At the DD-PBE0 on HSE06 geometries level, Na_{Al} in w-AlN (charge 0, spin 1, about Cs symmetry, nucleus: N with 3 Al at 1.82 to 1.84 Å and 1 Na at 2.20 Å, 3.55 Å from the atom with the most spin) shows a ¹⁴N isotropic hyperfine coupling constant of 1.46 MHz, a ¹⁴N anisotropic hyperfine constant b (A∥ = a + 2b) of 1.63 MHz, a quadrupolar coupling constant C_Q for nitrogen-14 of -0.35 MHz and a net unpaired spin inside the atomic Voronoi polyhedron of 0.067 electrons.